Computed values

crystal & symmetry & case & method & remark & result \\
\hline
Bi3In5S12 & C2/m & Bi vacancy, site 4i at 0.45 0 0.29, in the growth that favours it most & r2SCAN with HSE06 band edges & further charges may be stable & formation energy (charge +1, Fermi level at VBM) 0.43 eV; formation energy (charge 0, Fermi level at VBM) 1.67 eV; formation energy (charge -1, Fermi level at VBM) 2.28 eV; formation energy (charge -3, Fermi level at VBM) 4.14 eV \\
tetragonal AgTi$_{2}$ & I4/mmm & (103) surface, AgTi2 termination above AgTi2 & r²SCAN & - & half the trace of the surface stress tensor (tensile positive) 1.6 N/m \\